Computed values

the electron-attachment-induced fragmentation of vapor-phase GeCl3(NiPr2) into GeCl2(NiPr2)⁻ and neutral Cl was studied in PBE0-D3(BJ)//ωB97X-D3(BJ) (remark: not checked against measurements), where its thermodynamic threshold energy at 0 K equals 0.81 eV.

Within ωB97M-V//ωB97X-D3(BJ), the gas-phase dissociative electron attachment e⁻ + Hf(NMe2)2(OEt) → Hf(NMe2)2⁻ + OEt (remark: not checked against measurements; a structure keeps a stray imaginary mode) is found to have a thermodynamic threshold energy at 0 K of 4.91 eV.

Within B2GP-PLYP-D3(BJ)//ωB97X-D3(BJ), the gas-phase dissociative ionization e⁻ + Sb(NMe2) → Sb⁺ + NMe2 + 2 e⁻ (remark: not checked against measurements; a ground state's spin is unsure; an atom's spin-orbit lowering may be too small) is found to have a thermodynamic threshold energy at 0 K of 10.51 eV.

the gas-phase dissociative electron attachment e⁻ + Ir(acac)(CO) → Ir(acac)⁻ + CO (acac: acetylacetonato) was studied in PBE0-D3(BJ)//ωB97X-D3(BJ) (remark: not checked against measurements; a ground state's spin is unsure), where its thermodynamic threshold energy at 0 K equals 2.59 eV.

the gas-phase dissociative electron attachment e⁻ + MoO2MeCl → Mo(O)MeCl + O⁻ was studied in CCSD(T)//ωB97X-D3(BJ) (remark: not checked against measurements; some of this molecule's thresholds have a large triples correction), where its thermodynamic threshold energy at 0 K equals 5.14 eV.

Within PBE0-D3(BJ)//ωB97X-D3(BJ), the polar dissociation of an isolated HfClBr3 molecule to HfClBr2⁺ and Br⁻ by electron impact (remark: not checked against measurements) is found to have a thermodynamic threshold energy at 0 K of 8.86 eV.

Within B2GP-PLYP-D3(BJ)//ωB97X-D3(BJ), the gas-phase dissociative electron attachment e⁻ + GeHMeCl → GeHMe + Cl⁻ (remark: not checked against measurements) is found to have a thermodynamic threshold energy at 0 K of -0.40 eV.

the electron-attachment-induced fragmentation of vapor-phase SiHBr2 into SiBr2⁻ and neutral H was studied in r²SCAN-D4//ωB97X-D3(BJ) (remark: not checked against measurements), where its thermodynamic threshold energy at 0 K equals 0.63 eV.